At the HSE06 hybrid DFT level, the (001) surface of Au3Ga2Al (space group Pmmn) (15.7 Å film) shows a work function Φ of 4.17 eV.
At the r2SCAN meta-GGA level, YCuO<sub>3</sub> (space group Pnma, #62) shows a formation energy from the elements of -2.28 eV/atom.
According to WC, Hf3TiO8 (space group Pm) has a computed largest eigenvalue gap in the neighborhood of the Fermi level of 2.310 eV and a computed occupied-unoccupied gap of 2.310 eV.
At the DFT (PBEsol) level, the Ti<sub>3</sub>WNi<sub>2</sub>(110) surface (space group P4/mmm, #123) (film thickness 8.7 Å) shows a surface energy γ of 2.30 J/m2.
At the r2SCAN meta-GGA level, La<sub>3</sub>YSc<sub>2</sub>O<sub>6</sub> (space group C2/m, #12) shows a formation energy from the elements of -3.11 eV/atom.
At the DFT (PBEsol) level, a gallium-on-niobium substitution in A15 Nb<sub>3</sub>Pt (1 of 24 replaced) shows a near-Fermi-level density of states (DOS, window half-width ≈ 0.4 eV) of 0.973 states/eV per atom.
At the r2SCAN meta-GGA level, the Ta<sub>3</sub>W<sub>3</sub>Mo(11-20) surface (space group R3m, #160) (film thickness 11.3 Å) shows a surface energy γ of 3.05 J/m2.
According to DFT-LDA, a neutral vacant gallium site (site 3 of 5) in InGa<sub>5</sub>P<sub>4</sub>As<sub>2</sub> (space group Cm, #8) (simulation box of 36 atoms) (remark: doubtful) has a net spin magnetization integrated over the cell of 0.284 μ_B and a maximum atom-resolved spin moment of 0.048 μ_B.
According to HSE06 hybrid DFT, the Ba<sub>3</sub>As(11-20) surface (space group R-3m, #166) (film thickness 9.2 Å) (remark: doubtful: it includes the strain energy of another functional's geometry) has a surface energy γ of 0.40 J/m2.
According to HISS, a thin film exposing the (010) face of Mn<sub>5</sub>Fe (around 11 Å in thickness) (remark: doubtful: the run may have ended in a false, metastable or unconverged electronic or spin state) has a magnetic moment per atom of 2.77 μB per atom.
According to DFT (PBEsol), TaNbZn<sub>2</sub> (space group P4mm, #99) has a near-Fermi-level density of states (DOS, window half-width ≈ 0.4 eV) of 0.809 states/eV per atom and an energy relative to the composition-weighted average of TaZn and NbZn in their P4/nmm forms of 0.211 meV/atom.
According to DFT (PBEsol), the Y<sub>3</sub>Al(311) surface (space group Pm-3m, #221) (film thickness 8.5 Å) has a near-Fermi-level density of states (DOS, window half-width ≈ 0.2 eV) of 1.466 states/eV per atom.
At the DFT-LDA level, an arsenic-on-sulfur substitution (site 3 of 3) in Hg<sub>6</sub>S<sub>5</sub>Te (space group C2, #5) (1 of 15 replaced) (remark: doubtful: it includes the strain energy of another functional's geometry) shows a substitution energy E<sub>sub</sub> of 0.92 eV.
At the DFT-LDA level, a thin film exposing the (100) face of HfAu<sub>4</sub>Ga (approximately 7 Å in thickness, {110}-oriented with respect to the parent tetragonal axes) (remark: doubtful) shows a near-Fermi-level density of states (DOS, window half-width ≈ 0.2 eV) of 0.446 states/eV per atom.
Experiment gives Rb2SeCl6 (Fm-3m) a = 10 Å (K2PtCl6 type (J1_1)). According to r2SCAN meta-GGA, Rb<sub>2</sub>SeCl<sub>6</sub> (space group Fm-3m, #225) has a lattice parameter along the a axis of 10.08 Å.
According to r2SCAN meta-GGA, Ag<sub>5</sub>Cu<sub>3</sub> (space group Pmm2, #25) has a computed band gap of 0.00 eV.